- monoclinic ZnGe2F6 in C2/c: r2SCAN+rVV10 nearest neighbours (Ge–F) 1.80 Å, nearest neighbours (Zn–F) 1.96 Å
- monoclinic Cu3Au4Al2 in C2/m: r²SCAN states at the Fermi level 0.27 per eV per atom
- Rh10As4P in R-3m: r²SCAN field gradient Vzz (P) -1.69 ×10²¹ V/m², field gradient's asymmetry (P) 0.00
- hexagonal RhAl6Si2 in P-62m: r²SCAN field gradient Vzz (Rh) 7.64 ×10²¹ V/m², field gradient's asymmetry (Rh) 0.00, field gradient Vzz (Si) 1.32 ×10²¹ V/m², field gradient's asymmetry (Si) 0.00
- tetragonal AgInI4 in I-4: r2SCAN+rVV10 distance to the next valence band 0.00 eV
- cubic perovskite AgNiF3 in Pm-3m: r2SCAN+U gap slope with pressure -3.5 meV/GPa, theoretical gap slope with log volume 0.36 eV, theoretical least direct gap slope with log volume 1.63 eV, log moment slope with log volume 0.06, hydrostatic bulk modulus 103 GPa
- orthorhombic KCdRhF6 in Imma: r²SCAN field gradient Vzz (Rh) 6.23 ×10²¹ V/m², field gradient's asymmetry (Rh) 0.02
- orthorhombic La2Cu3 in Cmcm: r²SCAN formation energy -0.2 eV/atom
- PdAgAu in I4mm: r²SCAN mean interband ε2 from 800 to 2500 nm 17
- hexagonal Sr2Au6Si3 in P-62m: r²SCAN shear modulus 26.8 GPa, Young's modulus 72.6 GPa, Poisson ratio 0.35, density 10.5 g/cm³, hydrostatic bulk modulus 82.4 GPa, universal anisotropy index 0.90
- tetragonal Cu4Zn8Sn in I4/mmm: r²SCAN elastic constant (C11) 158 GPa, elastic constant (C12) 64.1 GPa, elastic constant (C13) 83.6 GPa, elastic constant (C33) 135 GPa, elastic constant (C44) 3.7 GPa, elastic constant (C66) 1.7 GPa
- cubic Cs2EuSnCl6 in Fm-3m: r2SCAN+rVV10 energy above hull 48 meV/atom, cohesive energy 3.67 eV/atom, density 3.60 g/cm³, formation energy with spin-orbit coupling -2.141 eV/atom